At the HSE06 with spin–orbit coupling level, p-type carriers in Bi12O20Sn (No. 197) shows a thermopower S with 1e+18 carriers/cm³ at 600 K of 703 uV/K, a thermopower S with 1e+19 carriers/cm³ at 600 K of 505 uV/K, a thermopower S with 1e+20 carriers/cm³ at 600 K of 310 uV/K and a thermopower S with 1e+21 carriers/cm³ at 600 K of 141 uV/K.

At the r2SCAN+rVV10 level, CsNdCdTe3 (Cmcm) shows a mean on-site force constant Φ_ii of Cs of 24 N/m, a mean on-site force constant Φ_ii of Nd of 86 N/m, a mean on-site force constant Φ_ii of Cd of 77 N/m and a mean on-site force constant Φ_ii of Te of 78 N/m.